Task: estimate the rev-vdW-DF2 result for Ca₂Al₂Te₅ (P3̄m1).
Answer: elastic constant C13 14.42 GPa, elastic constant C33 43.11 GPa, elastic constant C44 11.05 GPa and Poisson's ratio (Hill average) 0.284

Q: What does LDA give for CClF₃ (Cmc2₁) (under an applied pressure of 4 GPa)?
A: The volume is 11.8 Å³/atom.

Task: estimate the r²SCAN+D3(BJ) result for AgSeO3 (C2/m).
Answer: lattice constant a 6.422 Å, lattice constant b 7.603 Å, lattice constant c 7.103 Å, density 4.982 g/cm³, mean distance to the nearest neighbour 1.789 Å and β of the conventional cell 115.5 °

Task: estimate the GGA-PBEsol result for Pd₅Si (C2/m).
Answer: energy of formation -0.38 eV/atom